Na2Nb2Se3Te [Cm, no. 8] / GGA-PBEsol / volume: 21.1 Å³ per atom